Calculated properties

NaPrFe$_{2}$O$_{5}$ (P2$_{1}$2$_{1}$2$_{1}$)
functional: r2SCAN
ΔH$_{f}$: -2.2 eV per atom

K$_{2}$Ca$_{2}$OTe$_{2}$ (I4/mmm)
functional: r2SCAN+rVV10
ΔH$_{f}$: -2.0 eV per atom

Cr$_{2}$SI$_{3}$ (Ima2)
functional: r2SCAN+rVV10
ΔH$_{f}$: -0.7 eV per atom

LiGe (I4$_{1}$/amd)
functional: r2SCAN
ΔH$_{f}$: -0.3 eV per atom

PbHg$_{2}$Br$_{2}$ (Pnma)
functional: r2SCAN+rVV10
ΔH$_{f}$: -0.6 eV per atom

FeNiBeSi (P4/nmm)
functional: PBE
ΔH$_{f}$: -0.5 eV per atom

MgPd$_{3}$HgIn (P3m1)
functional: r2SCAN
ΔH$_{f}$: -0.5 eV per atom

K$_{2}$CuP (P3$_{1}$21)
functional: HSE06
ΔH$_{f}$: -0.3 eV per atom

C15 UIr$_{2}$
functional: PBE
ΔH$_{f}$: -0.6 eV per atom

Sr$_{2}$CrMoO$_{5}$ (I4mm)
functional: r2SCAN
ΔH$_{f}$: -2.5 eV per atom

BaSc$_{2}$Si$_{2}$O$_{8}$ (R-3)
functional: r2SCAN
ΔH$_{f}$: -3.3 eV per atom

Hf$_{4}$As$_{3}$Te$_{2}$ (R3m)
functional: r2SCAN+rVV10
ΔH$_{f}$: -1.1 eV per atom

CoI6 (I-4)
functional: r2SCAN+U
ΔH$_{f}$: -0.1 eV per atom

HfVSi (I4/mmm)
functional: PBE
ΔH$_{f}$: -0.7 eV per atom

CrAsO4 (P21/c)
functional: r2SCAN
ΔH$_{f}$: -1.8 eV per atom
experiment: CrAsO4 (phase not stated): formation enthalpy = -1062.1 kJ/mol (298.15 K)

BiSbTe$_{3}$ (R3m)
functional: rev-vdW-DF2
ΔH$_{f}$: -0.2 eV per atom